A neutral As vacancy in Ca2AsH (Cmcm) (32-atom cell, from the pure elements) was studied in r2SCAN, where its formation energy equals 4.40 eV. Within HSE06, a (001) slab of Rh4Ni (Immm, orthorhombic) (19.7 Å thick film) is found to have a work function of 4.66 eV. The (010) surface of Ca3Pd2Sn3 (C2/m) (4.6 Å film) was studied in HSE06 (remark: doubtful), where its density of states within about 0.2 eV of the Fermi level equals 0.330 states/eV per atom. HfZrMo4O16 (Pm, monoclinic) was studied in SevenNet-0+D3(BJ) (machine-learned potential), where its bulk modulus equals 52 GPa. ordered FeSi0.5Ge0.5 (P4/mmm, tetragonal) was studied in PBEsol, where its calculated band gap equals 0.00 eV. Lead replacing tin in HfCuSn (I4/mmm, tetragonal) (substituted fraction x = 1/10) was studied in MACE-MPA-0 (machine-learned potential), where its substitution energy equals 0.93 eV. Measurements on undoped Cu2ZnSnSe4 (kesterite) find a band gap of 1.0 eV (direct). Silicon replacing tin in stannite Cu2ZnSnSe4 (substituted fraction x = 1/4) was studied in HSE06, where its calculated widest gap near the Fermi level equals 0.823 eV and its calculated gap between filled and empty levels equals 0.823 eV. Within GFN1-xTB (tight binding), SnSi5CGe5 (Pmm2, orthorhombic) is found to have a density of states within about 0.4 eV of the Fermi level of 0.087 states/eV per atom. A (100) slab of Ru2NiCuAl4 (I4mm, tetragonal) (10.0 Å thick film) was studied in r2SCAN+rVV10, where its density of states within about 0.2 eV of the Fermi level equals 0.509 states/eV per atom. Within LDA, WPd2Au2 (Cm, monoclinic) is found to have a density of states within about 0.4 eV of the Fermi level of 0.570 states/eV per atom. A (100) slab of InAl4P2As3 (Imm2, orthorhombic) (4.0 Å thick film) was studied in PBEsol+D3(BJ), where its electron affinity equals 3.50 eV. Within MVS, CeYAg4In2 (P4/mmm, tetragonal) is found to have a density of states within about 0.4 eV of the Fermi level of 0.507 states/eV per atom, a spin polarisation near the Fermi level of 29.27 % and a largest spin moment on one atom of 1.037 μB. Arsenic replacing phosphorus in InAl3N3P (P3m1, trigonal) (substituted fraction x = 1/4) was studied in LDA, where its density of states within about 0.4 eV of the Fermi level equals 0.081 states/eV per atom. A (100) slab of In2Te (Cmcm, orthorhombic) (6.5 Å thick film) was studied in r2SCAN, where its surface energy equals 0.27 J/m². Within r2SCAN, a neutral zinc-site vacancy (site 2 of 2) in CdZn2Te3 (C222_1, orthorhombic) (24 atoms per supercell, pure elements as reference) is found to have a formation energy of 2.69 eV. Within PET-OMat-S (machine-learned potential), Sc3RhNi2 (P4/mmm, tetragonal) is found to have a bulk modulus of 113 GPa. Sc6Ni3PtCu6 (P-6, hexagonal) was studied in PBEsol, where its density of states within about 0.4 eV of the Fermi level equals 0.708 states/eV per atom and its energy of mixing from Sc3Ni2Cu3 and Sc3Pt2Cu3 in the P-62m structure equals 4.758 meV/atom. Zirconium replacing titanium in TiRuAl2 (F-43m, cubic) (substituted fraction x = 1/16) was studied in TASK, where its calculated widest gap near the Fermi level equals 0.800 eV and its calculated gap between filled and empty levels equals 0.800 eV. A (110) slab of SrY4Rh5 (P4/mmm, tetragonal) (9.6 Å thick film) was studied in BLYP (remark: doubtful: it includes the strain energy of another functional's geometry), where its surface energy equals 0.91 J/m². Within SevenNet-l3i5 (machine-learned potential), CrMoRu6 (P-6m2, hexagonal) is found to have a volume of 14.0 Å³ per atom. Within PBEsol, Y4AgAl3 (P4/mmm, tetragonal) is found to have a formation energy of -0.41 eV per atom. Germanium replacing nitrogen in CuH6N2Br (C2/c, monoclinic) (substituted fraction x = 1/12) was studied in rVV10 (remark: doubtful: the moment doesn't fit the electron count, so bands are partly filled on this k-mesh), where its net spin moment of the cell equals 0.667 μB and its largest spin moment on one atom equals 0.134 μB. Within r2SCAN+rVV10, a (100) slab of eta-UO3 (5.2 Å thick film) is found to have a surface energy of 0.71 J/m². Within r2SCAN+D3(BJ), a neutral Se vacancy (next to 2 Ti and 1 Zr) in ZrTiSe4 (C2/m) (36-atom cell, from the pure elements) is found to have a formation energy of 2.26 eV. HfFeNiSi2 (I-4m2, tetragonal) was studied in HSE06, where its density of states within about 0.2 eV of the Fermi level equals 0.305 states/eV per atom. CaZnCl4 (I41/a) was studied in SevenNet-0 (machine-learned potential), where its bulk modulus equals 34 GPa. A (010) slab of TlCNS (Pbcm, orthorhombic) (10.0 Å thick film) was studied in r2SCAN, where its electron affinity equals 3.35 eV. Gallium replacing tin in BeSnPAs (I2_12_12_1, orthorhombic) (substituted fraction x = 1/8) was studied in SevenNet-0 (machine-learned potential), where its substitution energy equals -0.33 eV. Within HISS, NbCu2 (P6/mmm, hexagonal) is found to have a calculated band gap of 0.00 eV. Nb14ZnSn (P4/mmm, tetragonal) was studied in HSE12s, where its density of states within about 0.4 eV of the Fermi level equals 0.901 states/eV per atom. TaTcIrAl (F-43m, cubic) was studied in PBEsol, where its calculated band gap equals 0.00 eV. Within r2SCAN, V2Ru5Ir (Amm2) is found to have a density of states within about 0.4 eV of the Fermi level of 1.091 states/eV per atom.